DFT results

We ran GGA-PBEsol on rhombohedral Cd2MgO6Zn3 (#146) and found that its hole mass (harmonic mean over directions) is 0.323 m_e. When MgSO4 (Cmcm) (-1.5% biaxial strain in the (001) plane) is calculated with LAK (remark: doubtful), the hole mass (harmonic mean over directions) is 2.019 m_e. When trigonal MoS2Se6W3 (#156) (+1.6% biaxial strain in the (0001) plane) is calculated with DFT-LDA (remark: doubtful: the gap is so narrow that the bands may be inverted), the hole mass (harmonic mean over directions) is 0.948 m_e. When YCl3 (P63/m) (at 2 GPa) is calculated with GGA-PBEsol (remark: doubtful), the hole mass (harmonic mean over directions) is 1.093 m_e. When CdZn5S6 (P3m1) (at 1 GPa) is calculated with GGA-PBEsol, the hole mass (harmonic mean over directions) is 0.544 m_e. When tetragonal HfO8Zr3 (#115) (+5.4% shear strain between [110] and [001]) is calculated with GGA-PBEsol (remark: doubtful), the hole mass (harmonic mean over directions) is 1.454 m_e. We ran WC on tetragonal BiO4Sb (#88) and found that its hole mass (harmonic mean over directions) is 1.372 m_e. When rhombohedral InO6Sc3 (#146) is calculated with DFT-LDA (remark: doubtful), the hole mass (harmonic mean over directions) is 2.277 m_e.